r2SCAN+rVV10 predicts that a gain peak (mostly the C-H stretch of CH3 bonded to C) in the infrared difference spectrum (after less before, reacting groups only, field normal to the surface, 20 cm-1 line width) of the step ZnEt2 → ZnEt* + Et* on Ru(0001) surface with a (2×2) overlayer of O in hcp hollows at 0.25 ML coverage (1.0 nm² cell) (remark: not checked against measurements; the product may have lower forms) has an infrared intensity gained (per cell, as that of one line of the same height) of 11 km/mol.